DFT results

* clean α-Al$_{2}$O$_{3}$(0001), intact adsorbed AsH3, at a coverage of 0.73/nm²: r²SCAN on r²SCAN+rVV10 geometries adsorbate-induced vacuum level shift relative to the adsorbate-free surface -0.67 eV